1. Mn₂Sr₃O₈ (R-3m, #166): PET-OMat-S (machine-learned potential) (remark: without LO-TO splitting) highest zone-center phonon frequency 843 cm⁻¹
2. Au₃Ge (Fm-3m, #225), at 15 GPa: PBEsol density of states within about 0.2 eV of the Fermi level 0.167 states/eV per atom, mean Fermi velocity 12.45 10⁵ m/s